Within HSE06 on r²SCAN geometries, an O atom (bonded to 1 In and 2 Ga; 1.60 Å from the defect) at interstitial H (charge -1; as a hydroxyl; nearest metals Ga at 2.3 Å, In at 2.5 Å, Ga at 2.6 Å, In at 2.8 Å and Ga at 2.9 Å) in amorphous In-Ga-Zn oxide (In:Ga:Zn = 1:2:1) (remark: such values missed their lab check; a learned potential made the glass; it may ionize in a larger cell; metals trap two of the electrons, and in HSE06 such forms are almost never as stable as charge +1; includes a lasting rearrangement of the glass) is found to have a quadrupole coupling C_Q of ¹⁷O of 4.76 MHz.

Within HSE06 on r²SCAN geometries, an O atom (bonded to 2 In and 2 Zn; 3.97 Å from the defect) at interstitial H (charge -1; as a hydroxyl; nearest metals Zn at 2.4 Å, In at 2.5 Å, Zn at 2.6 Å, In at 2.6 Å and Zn at 2.8 Å) in a-InZnO (In:Zn = 1:3) (remark: such values missed their lab check; a learned potential made the glass; metals trap two of the electrons, and in HSE06 such forms are almost never as stable as charge +1; includes a lasting rearrangement of the glass) is found to have a quadrupole coupling C_Q of ¹⁷O of 3.01 MHz.